Calculated properties

Compound & Space group & Case & Theory & Remark & Formation energy from the elements [eV atom⁻¹] \\
\hline
W3VS4Se4 & Imm2 & - & HSE06+D3(BJ) & - & -0.84 \\
Ni7PdPtFe3 & Pmmm & - & SevenNet-l3i5 (machine-learned potential) & - & -0.08 \\
Co5FeMn6 & Immm & - & PBEsol & - & 0.03 \\
Zn2Si2Bi3Sb & C2 & - & PBEsol & - & 0.20 \\
Ca2BaNP & P4/mmm & - & TPSS & - & -0.91 \\
CdNiLa2O6 & R-3 & R-3 atomic arrangement with 50% mixed pairs & PBEsol & - & -2.15 \\
In5AgCu3 & I-4m2 & - & PET-OMat-S (machine-learned potential) & - & 0.01 \\
C4H7I2NS2 & Cc & - & WC & doubtful: it includes the strain energy of another functional's geometry & -0.18 \\
Tl3Pt2 & P-3m1 & - & RPA@r2SCAN & - & -0.04 \\
TlCaO3 & Pm-3m & - & HSE06 & doubtful: it includes the strain energy of another functional's geometry & -1.00 \\
Cu2Ni3 & R-3m & - & TM & doubtful: it includes the strain energy of another functional's geometry & 0.01 \\
C12H24N2Te2 & P-1 & - & LDA & doubtful: it includes the strain energy of another functional's geometry & -0.22 \\
InZn2Gd2 & P4/mbm & - & PBEsol & - & -0.44 \\
Ga2Hf5Ge3 & R-3m & - & PBEsol & - & -0.44 \\
Pd3RuGe2Si2 & P4mm & - & PBEsol & - & -0.49 \\
W4TeS7 & R3m & - & rev-vdW-DF2 & - & -0.84 \\